## AgCaGe₂, (010)-cut slab, roughly 8 angstroms thick, using the ordered phase's crystallographic axes, outermost silver atoms replaced by gold
PBEsol results
average DOS within approximately ±0.2 eV of the Fermi level: 0.452 states/eV per atom

## AlCuV, (001)-cut slab, thickness ≈ 8 Å, Au substituted for the outermost Cu
rev-vdW-DF2+SOC results
average DOS within approximately ±0.2 eV of the Fermi level: 0.700 states/eV per atom

## monoclinic Ag₄Ba₃Sn₂(010) slab [C2/m], d_slab = 7.2 Å
PBEsol results
average DOS within approximately ±0.2 eV of the Fermi level: 0.672 states/eV per atom

## tetragonal AsNpS(100) slab [P4/nmm], d_slab = 5.7 Å
optB86b-vdW+SOC results
average DOS within approximately ±0.2 eV of the Fermi level: 1.497 states/eV per atom
maximum spin magnetic moment on a single atom: 3.165 μ_B
magnitude of the largest atomic orbital magnetic moment: 3.109 μ_B